First-principles data

| Formula | Space group | Method | Bulk modulus [GPa] |
|---|---|---|---|
| VCrCo$_{6}$ | P-6m2, #187 | DFT-PBEsol | 288 |